Simulation summary

[PBEsol] elpasolite Cs2NaLaBr6: average volume per atom = 37.8 Å³ per atom
[linear response in r2SCAN] C54 TiGe2 (Fddd, orthorhombic): electron-phonon coupling constant λ = 0.30
[r2SCAN] HfVSi (P4/nmm, tetragonal): density ρ = 9.00 g/cm3, energy relative to competing phases = -85 meV per atom, cohesive energy = 6.02 eV per atom, electronic DOS g(EF) = 0.39 per eV per atom
[r2SCAN, of the electrons alone, at long wavelengths] SmBiV2O8 (I-4, tetragonal): refractive index = 2.343, optical birefringence = 0.143